DFT results

At the DFT (r2SCAN) level, the C-Si pair (CSi–SiC) in 4H-carborundum (lowest-energy structure taken separately for each charge) (remark: not checked against measurements) shows a lowest principal value of the elastic dipole (positive if it expands the crystal) (charge 0) of 6.4 eV, a middle principal value of the elastic dipole (positive if it expands the crystal) (charge 0) of 6.9 eV and a highest principal value of the elastic dipole (positive if it expands the crystal) (charge 0) of 7.5 eV.
According to rev-vdW-DF2, the band of the O-H stretch of OH bonded to two Al (one mode per cell) at the reacting site after the step O-H* + (O)2HfCl2* → (O)3HfCl* + HCl (earlier: HfCl4 binds at O-H and loses Cl as HCl, then the grafted group loses Cl as HCl to another O-H) on α-Al2O3(0001) (hydroxylated, bridging OH: 15.3 nm⁻²) (1.4 nm² surface cell) (remark: the product may have lower forms) has a mean length of the stretching bonds of 0.971 Å.
At the RPBE on rescaled r2SCAN geometries level, one I atom captured by the Ti monovacancy in titanium disilicide in Cmcm (10 Si and 3 Ti around I, after a single Si atom has migrated from its regular site to one normally occupied by Ti) (remark: not checked against measurements; the lowest interstitial has a host atom off its site, which may take a high barrier to reach; the small cell strains the interstitial, raising its energy) shows a binding energy of interstitial I to the vacancy (positive if they attract, without zero-point energy) of 3.16 eV and a binding energy of interstitial I to the vacancy (positive if they attract, with zero-point energy from r2SCAN) of 3.16 eV.
At the HISS level, a near-interface Ga vacancy, Si3N4 on the polar faces of Al0.25Ga0.75N (3.9 Å into the Al0.25Ga0.75N from interface 2, the N face, (000-1), of Al0.25Ga0.75N against Si3N4, at a site bonded to 4 N, Fermi level at the VBM of Al0.25Ga0.75N, against α-Ga) (remark: one site in one model; the defect moves or rebonds away from this site; not converged with the cell's size; a hybrid's energy for a metal is a doubtful reference; not checked against measurements) shows a formation energy (charge -3) of 15.27 eV.
At the HISS + transition-state theory with a kT/h prefactor level, unsaturated Si bond on an Si atom bonded to one Ge, one O and one Si near the interface of HfO2/SiO2 on Si0.5Ge0.5(001) with the in-plane lattice constant of Si (0.4 Å into the Si0.5Ge0.5 from interface 4, the lower (001) face of Si0.5Ge0.5 against SiO2, total charge 0, reaction: Si-H + H′2 → Si-H′ + HH′) (remark: one path at one site in one model; the same calculation in HSE06 missed its lab check) shows a log10 of the zero-point-corrected forward rate per second (at 125 °C) of -18.1 and a log10 of the zero-point-corrected forward rate per second (at 400 °C) of -5.2.
At the PBEsol ΔSCF on r2SCAN+rVV10 geometries level, an N atom (in C16H40N4Ta; bonded to 2 C and Ta; one of 2 alike) of reacted Ta(NtBu)(NEt2)3 (turned into C16H40N4Ta (with H from the slab, on O)) on (-111)-oriented monoclinic HfO2 after surface hydroxylation (2.3 × 10¹⁴ terminal and 2.3 × 10¹⁴ bridging OH groups/cm²) (θ = 0.57 nm⁻²) (remark: not checked against measurements; other products may be lower) shows a core-level N 1s binding-energy shift (relative to N bonded to 2 C and Ta in gaseous Ta(NtBu)(NEt2)3) of -0.28 eV.
At the r2SCAN ΔSCF level, an O atom (of a hydroxyl; neighbours Ga at 1.85 Å (which has 4 O), Ga at 1.90 Å (4 O); H at 0.996 Å; 1.0 Å from the defect) at interstitial H (charge -1; as a hydroxyl; nearest metals Ga at 2.4 Å, Ga at 2.4 Å, Ga at 2.6 Å, Ga at 2.9 Å and Ga at 3.0 Å) in amorphous gallium zinc oxide with an atomic Ga:Zn ratio of 2:1 (remark: a learned potential made the glass; metals trap two of the electrons; includes a lasting rearrangement of the glass; without the cell's charged background, about 0.2 eV higher per unit of positive charge) shows a core-level O 1s binding-energy shift (relative to its element's mean in the defect-free film) of 1.61 eV.
At the PBEsol (partly with r2SCAN force constants) + T-matrix and Boltzmann transport level, a Si-for-O substitution (SiO) in bixbyite diindium trioxide in Ia-3 (1×10²⁰ cm⁻³ defects in the +4 charge state, Si displaced on relaxation into an interstitial–vacancy-like pair, without phonon–carrier scattering) (remark: the same calculation in r2SCAN missed its lab check on dopants that give free carriers) shows a mean phonon-defect scattering rate from the mass change alone (0.5 THz) of 0.00019 ns⁻¹, a mean phonon-defect scattering rate from the mass change alone (1 THz) of 0.0029 ns⁻¹, a mean phonon-defect scattering rate from the mass change alone (1.5 THz) of 0.014 ns⁻¹, a mean phonon-defect scattering rate from the mass change alone (2 THz) of 0.047 ns⁻¹, a mean phonon-defect scattering rate from the mass change alone (3 THz) of 0.16 ns⁻¹ and a mean phonon-defect scattering rate from the mass change alone (4 THz) of 0.21 ns⁻¹.
According to HSE06-D3(BJ)//r2SCAN+rVV10, the etch step COF2(g) → COF (on 1 As) + F (on 1 Ga) (COF2 breaking its C-F bond) on bare (110) surface of GaAs (cell area 1.35 nm²) (remark: its k-points omit Γ, so the gap may be too wide; the saddle covers only a later part of the step) has a calculated gap of the thin slab with its surface states (at the transition state) of 2.03 eV.
At the HSE06 on r2SCAN geometries level, heavily titanium-doped 3C-SiC (F-43m, doping concentration 1.5×10²¹ cm⁻³, 3.12% C-site substitution) (periodic impurity array (q = 0), undoped r2SCAN latt. params., site sym. 3m, w/o SOC) (remark: not checked against measurements) shows a calculated mean energy of the second-lowest impurity band in the gap (above the valence band edge) of 1.39 eV, a calculated bottom of the second-lowest impurity band in the gap (above the valence band edge) of 1.31 eV, a calculated top of the second-lowest impurity band in the gap (above the valence band edge) of 1.42 eV, a filling of the second-lowest impurity band in the gap of 100 %, a share on Ti of the second-lowest impurity band in the gap of 45 % and a share on Ti's neighbors of the second-lowest impurity band in the gap of 21 %.
According to r2SCAN+rVV10, an Al atom (in C2H5Al; bonded to 2 C, and to 2 Ta of the surface) of reacted AlMe3 (split into C2H5Al (on Ta), H (on Ta) and CH3 (on Ta)) on bare Ta(110) (coverage 0.81 per nm²) (remark: other products may be lower) has a shortest bond length Al-C of 1.96 Å, a longest bond length Al-C of 2.19 Å, a shortest bond length Al-Ta (to the surface) of 2.69 Å, a longest bond length Al-Ta (to the surface) of 2.86 Å and a height above the adsorbate-free surface's top heavy atom of 2.2 Å.
At the DFT (r2SCAN) level, the In-N pair (InZn–NO) in B4 zinc monoxide (q = 0, C3v) shows a mean distance from N to 3 Zn neighbours (for the defect's N) of 1.929 Å and a net spin moment of 0 μB.
At the DFT (PBEsol) level, the band of the Cu-O stretch of O bonded to Cu and Mo (one mode per cell) at the reacting site after the step MoO2Cl2 → MoO2Cl* + Cl* on adsorbate-free Cu(100) (1.0 nm² surface cell) (remark: not checked against measurements; the product may have lower forms) shows an infrared intensity (per cell, field normal to the surface) of 0.6 km/mol.
According to hybrid DFT (HSE06), a NH-decorated O vacancy near the interface of amorphous SiO2 on a β-Ga2O3(-201) substrate (at a depth of 1.0 Å inside the β-Ga2O3, measured from interface 1) (remark: one site in one model; the passivant doesn't stay bonded at the defect; this method missed its lab check) has an isotropic N-14 hyperfine coupling of the atom with the most spin (charge state +1) of 30.5 MHz.
According to hybrid DFT (HSE06), the Cl-F pair (ClO–FO) in baddeleyite (zirconium(IV) oxide) (charge +1, spin 1/2, on the O site with 3 Zr at a mean 2.09 Å and the O site with 3 Zr at a mean 2.09 Å, about C1 symmetry, nucleus: F with 3 Zr at 2.17 to 2.30 Å, part of the defect, 2.3 Å from the atom with the most spin) has a net spin on the atom (in its Voronoi cell) of 0.038 electrons and a net p spin on the atom (in its PAW sphere) of 0.004 electrons.
According to r2SCAN+rVV10, the removal of one surface atom as CCl2(g) on C(100)-(2×1):H diamond, one H per dimer atom, loaded with 2.0 adsorbed HCl per nm² (1.01 nm² supercell) (remark: not checked against measurements; a rebuilt layer, which a real surface needn't reach; an upper bound) has a removal energy (at the easiest site found, with any ligands taken from the surface) of 6.27 eV.
At the HSE06 ΔSCF on r2SCAN+rVV10 geometries level, a C atom (in C6H16NSi; bonded to 3 H and C; one of 4 alike) of reacted SiH3(NiPr2) (split into C6H16ClNSi (with Cl from the slab, with no bond to the surface) and H (on Ge)) on Si0.5Ge0.5(100)-(2×1), with one Cl on each dimer atom (coverage 0.82 per nm²) (remark: not checked against measurements; one random arrangement of the alloy; other products may be lower) shows a core-level C 1s binding-energy shift (relative to C bonded to 3 H and C in gaseous SiH3(NiPr2)) of -0.68 eV.
At the hybrid DFT (HSE06) level, monoclinic (P21/c) Hf0.5Zr0.5O2 with La on 6.25% and Y on 6.25% of cation sites and compensating vacancies on 3.12% of O sites (0 GPa, Hf14Zr14La2Y2O62 quasirandom supercell, single configuration) (remark: not checked against measurements) shows a calculated band gap (counting any defect levels) of 5.1 eV.
At the r2SCAN+rVV10 on rev-vdW-DF2 geometries level, an ordered monolayer of the phosphonic acid C11H25O4P (R-PO(OH)2 → RPO3H* + H*, R = 11-hydroxyundecyl, H* on a surface anion) on bare AlN(10-10) surface (grafting density 2.59 molecules/nm², 2 per simulation cell) (remark: not checked against measurements; protons moved, so the layer isn't quite the equation's product) shows a reaction energy per molecule (from the uncoated surface and the gas, negative if favourable) of -7.80 eV.
At the r2SCAN+rVV10 level, a shorted capacitor of tetragonal (P4mm) KNbO3 (001) between Ir-ended IrAl(001) electrodes (16 cation planes thick, ending in NbO2 below and KO above, CsCl-type IrAl strained to fit the film, abrupt single-domain model, polarized toward the top interface, planes counted from the interface that the polarization points away from) (remark: not checked against measurements; the electrode is strained by up to 6.1%) shows a mean cation Bader charge in cation plane 1 of 2.59 e, a mean cation Bader charge in cation plane 2 of 0.84 e, a mean cation Bader charge in cation plane 3 of 2.85 e, a mean cation Bader charge in cation plane 4 of 0.83 e, a mean cation Bader charge in cation plane 5 of 2.85 e and a mean cation Bader charge in cation plane 6 of 0.83 e.
According to DFT (r2SCAN), Ta on W's site next to a vacancy of Se in 2H-WSe2 in P63/mmc (2H polytype, at the measured lattice, charge -1) has a Bader charge of W (mean over 2 atoms 2.5 Å from the defect's centre) of 0.84 e, a Bader charge of Se (mean over 2 atoms 2.6 Å from the defect's centre) of -0.65 e, a Bader charge of Se (one atom 2.8 Å from the defect's centre) of -0.62 e, a Bader charge of Se (mean over 2 atoms 3.4 Å from the defect's centre) of -0.58 e, a Bader charge of W (mean over 2 atoms 3.5 Å from the defect's centre) of 1.05 e and a Bader charge of Se (mean over 2 atoms 3.6 Å from the defect's centre) of -0.61 e.
According to DD-r2SCAN, the Pt-S pair (PtSi–SSi) in diamond cubic elemental silicon in Fd-3m (net spin moment: 1 μB for charge -1, 0 μB for charge -2, metastable defect configuration for charge -1) (remark: it has rearranged away from the named sites; one charge is never the lowest (negative U); from an extrapolated curve; such values missed their lab check) has a relaxation energy (charge -1, from the geometry of charge -2) of 0.10 eV and a Huang Rhys factor (charge -1, from the geometry of charge -2) of 11.
At the r2SCAN+rVV10 level, the band of the rock of CH3 bonded to Si (the highest in wavenumber of 3 such; 3 modes per cell) at the reacting site after the step SiMe3(NMe2) → SiMe3* + NMe2* on bare α-quartz SiO2(0001), closed by siloxane bridges (1.4 nm² surface cell) (remark: such values missed their lab check in r2SCAN+rVV10; the product may have lower forms) shows a harmonic wavenumber (intensity-weighted mean) of 859 cm-1 and a harmonic wavenumber with D in place of H of 747 cm-1.
According to r2SCAN+rVV10, the band of the skeletal bend at CH bonded to two C and Ru (mixed with the antisymmetric Ru-C stretch of CH bonded to two C and Ru; 2 modes per cell) at the reacting site after the step RuCp2 → Ru(C5H5)* + C5H5* on Ir(111) with 0.25 ML of O in fcc hollows, (2×2) (1.0 nm² surface cell) (remark: not checked against measurements; the product may have lower forms) has an infrared intensity (per cell, field normal to the surface) of 0.2 km/mol.
At the transition-state theory on r2SCAN+rVV10 level, the reaction Zn-O + H2O → Zn-OH + H-O of one molecule with one Zn-O bond in amorphous ZnSnO3 network (one representative bond of length 1.99 Å between the attacked Zn (bound to 4 O) and the departing O (bound to 4 Zn, at 90°, 109° and 113° to the bond)) (remark: not checked against measurements; a learned potential made the glass; other bonds change too; may be several orders of magnitude too high; the search is unsure in glasses with a metal; rough, as the saddle's unstable mode wasn't resolved; the energy may include a settling of the glass; no tunnelling or back reaction) shows a log10 of the rate per bond in s⁻¹ (in equilibrium with the gas at 1 bar, 25 °C) of -23.6.
According to DD-PBE0 on HSE06 geometries, the Fe-Li pair (FeGa–LiGa) in monoclinic gallium sesquioxide (charge -1, spin 2, on the Ga site with 4 O at a mean 1.84 Å and the Ga site with 6 O at a mean 2.00 Å, about C1 symmetry, nucleus: O with 3 Ga at 1.86 to 2.07 Å and 1 Fe at 2.12 Å, 2.12 Å from the atom with the most spin) has an isotropic ¹⁷O hyperfine coupling a of -9.75 MHz, an axial ¹⁷O hyperfine coupling b (A∥ = a + 2b) of -2.59 MHz, a quadrupole coupling eQVzz/h of ¹⁷O of -2.30 MHz and a net spin on the atom (in its Voronoi cell) of 0.048 electrons.
At the rev-vdW-DF2 level, AlH(CH3)2 adsorbed on Al-terminated Al3Ta(110) precovered with 17.9 Ta per nm² (1.4 nm² cell) (remark: it may split as it lands) shows a net Bader charge on the adsorbate of -0.72 e, a work function change on adsorption of -0.33 eV and a highest harmonic wavenumber of the adsorbate of 3011 cm-1.
At the DFT (r2SCAN) level, wurtzite AlN co-doped with Ca (25% of cation sites) and Sn (25% of cation sites) (zero stress, one Al24Ca12Sn12N48 SQS supercell, coherent switching path through the planar layered-hexagonal structure) (remark: not checked against measurements) shows a switching barrier of 218.1 meV per formula unit, an energy of the reversed state relative to the start, with the dopants left in place of -2.5 meV per formula unit and a spontaneous polarization (half the charge switched along c) of 109.2 μC/cm².
At the DFT (r2SCAN) level, a Zn atom (bonded to 4 O; 2.06 Å from the defect) at an O vacancy holding two H (charge +2; as one H on metal and a hydroxyl; the missing O was bonded to 1 Ga and 3 Zn; nearest metals Ga at 1.6 Å, Zn at 2.1 Å, Zn at 2.1 Å, Zn at 2.6 Å and In at 3.4 Å) in a-InGaZnO (In:Ga:Zn = 1:3:6) (remark: not checked against measurements; a learned potential made the glass; without the cell's charged background, about 0.2 eV higher per unit of positive charge; with the core hole its sign may differ) shows an initial-state Zn 1s binding-energy shift (relative to its element's mean in the defect-free film) of 0.46 eV and an initial-state Zn 1s binding-energy shift (relative to the same atom without the defect) of 0.23 eV.
According to hybrid DFT (HSE06), the Si-H pair (Si_B–H_i) in h-boron nitride in P6_3/mmc (at the measured lattice, charge +1, spin 1/2, about Cs symmetry, nucleus: H with 1 N at 1.03 Å, part of the defect, 2.24 Å from the atom with the most spin) (remark: this charge is never the stable one) has a principal ¹H hyperfine value (smallest in size) of 20.6 MHz, a principal ¹H hyperfine value (middle in size) of 25.9 MHz and a principal ¹H hyperfine value (largest in size) of 32.3 MHz.
At the DFT (r2SCAN) level, an O atom (bonded to 1 Ga and 2 Zn; 3.54 Å from the defect) at an O vacancy holding one H (charge +1; as H on metal; the missing O was bonded to 2 In and 1 Ga; nearest metals Ga at 1.9 Å, In at 1.9 Å, In at 2.5 Å, Ga at 2.9 Å and Zn at 3.0 Å) in a-InGaZnO (In:Ga:Zn = 2:3:1) (remark: such values missed their lab check; a learned potential made the glass) shows a quadrupole coupling C_Q of ¹⁷O of 4.82 MHz and a field-gradient asymmetry η of 0.64.
According to BEEF-vdW + harmonic transition-state theory on rescaled rev-vdW-DF2 geometries and vibrations, inward S diffusion at Ru(10-10) (S at 1.4 atoms/nm², initial state the most stable surface site, final state the most stable site 2.15–4.3 Å beneath the surface) (remark: not checked against measurements; rough, as the saddle is mainly a motion of other atoms; the saddle leads to a state with a displaced host atom) has a log10 of the rate constant in s⁻¹ (200 °C) of -54.5, a log10 of the rate constant in s⁻¹ (300 °C) of -42.8 and a log10 of the rate constant in s⁻¹ (400 °C) of -34.7.